1. AgCrP$_{2}$Se$_{6}$ in #5: rev-vdW-DF2 formation energy per atom -0.20 eV per atom